Computed values

Compound; Symmetry; System; Functional; Result
InGa₂AlO₆; R3, #146; ε_[0001] = +1%, uniaxial; MACE-MPA-0 (machine-learned potential); "strain energy per atom 0.782 meV/atom; stress along the uniaxial loading direction (positive for tension) 2.416 GPa"
NbW₃Se₈; Pmm2, #25; under biaxial strain of -3% in the (010) plane, other dimensions fixed; PBE+D3(BJ); "strain energy per atom 28.19 meV/atom; direction-averaged in-plane stress σip (positive for tension) -7.852 GPa"